Simulation summary

Formula, Symmetry, System, Functional, Remark, Result
trigonal ordered NbMoS3.5Se0.5, P3m1, "Br(S) (site 1 of 7), substitution level 1/21", HSE06+D3(BJ), -, DOS within ~0.4 eV of EF 0.265 states/eV per atom
triclinic ordered Mg0.25Cd0.5Hg0.25Se0.25Te0.75, P1, -, DFT (PBEsol), doubtful: it relaxed to a cell whose proportions differ from the given one's by over 8%, formation energy -0.45 eV atom⁻¹